formula & symmetry & system & theory & remark & result \\
\hline
cubic Cu & Fm-3m & copper-vacancy-assisted migration of copper-site vanadium, path: the lowest for long-range travel & DFT (PBEsol) & - & migration barrier E$_{m}$ 0.75 eV \\
H loss from CH$_{3}$N* to give CH$_{2}$N* and H* on the Si-terminated (210) facet of HfSi (axis convention b < c < a) & - & - & optB88-vdW//rev-vdW-DF2 & the same calculation in rev-vdW-DF2 missed its lab check & E$_{TS}$ − E$_{IS}$, with the adsorbed reactant as initial state 0.99 eV \\
bare Ru(0001) & - & bis(cyclopentadienyl)ruthenium adsorbed on a full inhibitor layer of acetylacetone (enol) (bound by Hacac → C5H7O2* + ½ H2; 2.5 per nm²), less one molecule per cell,, 1.57 nm² cell & rev-vdW-DF2//r²SCAN+rVV10 & not checked against measurements & energy of molecular adsorption, with negative values meaning bound -0.66 eV \\
Al-terminated D513 Ni2Al3(0001) with a flat, clean surface & - & termination with the outermost layer 1.00 Å above the (Ni) layer beneath it, primitive surface unit cell & PBEsol + Boltzmann transport & the same calculation in r2SCAN missed its lab check on pure metals & surface diffuseness 1 − p (0 = fully specular) 0.075; surface-scattering contribution to the resistivity–thickness product per surface, thick-film limit 1.36 μΩ cm nm; diffuse fraction (1 − p) for the unrelaxed atomic positions, 0 for mirror-like reflection 0.077; Δρ·d per surface, thick-film limit, p = 0 18.03 μΩ cm nm \\
an isolated pair of neutral Cd and Au atoms & - & lowest electronic state found, classical scattering by the repulsive part of the potential, by centre-of-mass energy & scalar-relativistic MP2 & not checked against measurements & cross section for momentum transfer at an energy of 100 eV 5.73 Å²; cross section for momentum transfer at an energy of 300 eV 3.75 Å² \\
bare C54-TiSi2(001) & - & full inhibitor layer of ethanol (bound by EtOH → C2H5O* + H*), 1.57 nm² cell, 5.1 molecules per nm² & r²SCAN+rVV10 & the slab has a lower form & diameter of the largest gap after removing the most weakly bound molecule 1.5 angstrom; fractional coverage based on van der Waals radii 0.94; maximum gap diameter, d$_{max}$ 0.9 angstrom; ⟨z$_{top}$⟩ of the adsorbed molecules relative to the surface 4.8 angstrom \\
gas-phase reaction Cu(nacnac)(C2H4) → Cu(nacnac) + C2H4 & - & nacnac: N,N'-dimethyl-2,4-pentanediiminato & ωB97M(2)//PBE0-D3(BJ) & this method missed its lab check & bond dissociation enthalpy (BDE) at 298 K 145.9 kJ/mol \\
Bi6 cluster on Ti(0001) & - & most stable 3D or vertical isomer & DFT (PBEsol) & the program warned about an electronic state; the slab's magnetism may be an artefact & min. d(Bi–Bi), intracluster 2.94 angstrom; minimum distance to surface Ti atoms 2.66 angstrom; net spin magnetisation of the cluster by Hirshfeld partitioning 0.0 μ_B; cluster adhesion energy referenced to the unrelaxed gas-phase cluster in its supported shape (positive means bound) 9.35 eV \\